First-principles data

- ErRhTe [F-43m]: DFT-PBE (remark: 4f moments left out) net spin moment 0.00 μB/atom
- NaLiBa2F6 [P21/c, monoclinic]: DFT-r2SCAN D_calc 4.97 g/cc, energy of cohesion 4.90 eV per atom
- Na2PbI4 [I4/mmm]: r2SCAN+rVV10 theoretical band gap Eg 2.18 eV
- Mn4SnTe2 [I4/mmm, tetragonal]: r2SCAN+rVV10 D_calc 5.49 g/cc, E_hull (compound itself excluded from the hull) 80 meV per atom, energy of cohesion 3.47 eV per atom
- rutile-type CrO2, metal: Li, role: cathode: DFT-r2SCAN average voltage vs. Li down to 1.5 V 3.15 V, Li storage capacity down to 1.5 V 319 mAh/g, volumetric change when discharged against lithium to a 1.5 V cut-off 23 %
- CsGa(CN2)2 [I4/mcm, tetragonal]: DFT-HSE06 theoretical band gap Eg 4.35 eV
- Na(NH3)H [Cc, monoclinic]: DFT-r2SCAN theoretical band gap Eg 3.97 eV
- Mg2Cd5Te2Se5 [Imm2, orthorhombic]: DFT-r2SCAN E_f -0.90 eV per atom
- Mn6Co13Ga4Al9 [R-3m, rhombohedral]: DFT-r2SCAN E_f -0.31 eV per atom
- Mg2FeGeO6 [Cc]: DFT-r2SCAN cell volume per atom 10.9 Å³/atom
- NaHF2 [P63/mmc, hexagonal]: DFT-HSE06 theoretical lowest direct bandgap 7.96 eV
- SmNi3Zn2 [P6/mmm, hexagonal]: DFT-PBE bulk modulus B0 118 GPa
- Ge2H3ICl2 [P1]: rev-vdW-DF2 cell volume per atom 22.9 Å³/atom
- rhombohedral FeF3, element: Fe: r2SCAN+U+V mean r2SCAN linear-response U 4.89 eV, r2SCAN linear-response inter-site V averaged over the ligands 1.16 eV
- Eu3(PO4)2 [R-3m]: DFT-r2SCAN D_calc 6.47 g/cc, energy of cohesion 5.86 eV per atom
- CsNaTe [P63/mmc, hexagonal]: DFT-r2SCAN E_f -1.18 eV per atom